| crystal | system | functional | remark | result |
|---|---|---|---|---|
| Mn substituting for Cu at the coincidence interface of Al-terminated θ-CuAl<sub>2</sub>(001) with two sheets of graphene | one solute atom per 1.08 nm², matched at 3:20 surface cells, rotated by 15°, graphene strained by 3.5% and -0.4% | rev-vdW-DF2 | the same calculation in r2SCAN missed its lab check; an idealized interface, with no sites tried inside the graphene | Rice-Wang strengthening energy per solute atom (positive = strengthening, negative = embrittling), solute remaining on the CuAl<sub>2</sub> surface -0.04 eV |
| a-InGaZnO (In:Ga:Zn = 3:2:1) | In atom (bonded to 6 O; 3.50 Å from the defect) at an O vacancy (charge 0; the missing O was bonded to 2 In and 2 Ga; nearest metals Ga at 1.7 Å, Ga at 1.8 Å, In at 2.0 Å, In at 2.4 Å and In at 3.5 Å) | r2SCAN meta-GGA | not checked against measurements; a learned potential made the glass; includes a lasting rearrangement of the glass; with the core hole its sign may differ | initial-state In 1s core-level binding energy shift relative to the In average in the defect-free film -0.09 eV; In 1s BE shift (initial state only, same atom, defective minus pristine) 0.29 eV |
| atomic Ni on a single ZrS<sub>2</sub> sheet (1T polytype, isolated adatom) | - | r²SCAN+rVV10 | this method missed its lab check on barriers | minimum activation energy for surface diffusion by hopping 1.064 eV |
| amorphous oxide of In and Ga in the atomic ratio 3:1 | In atom (bonded to 6 O; 3.65 Å from the defect) at an O vacancy (charge 0; the missing O was bonded to 3 In and 1 Ga; nearest metals Ga at 1.6 Å, In at 2.0 Å, In at 2.3 Å, In at 2.7 Å and Ga at 3.4 Å) | r2SCAN meta-GGA | not checked against measurements; a learned potential made the glass; it may ionize in a larger cell; with the core hole its sign may differ | initial-state In 1s core-level binding energy shift relative to the In average in the defect-free film -0.13 eV; In 1s BE shift (initial state only, same atom, defective minus pristine) -0.06 eV |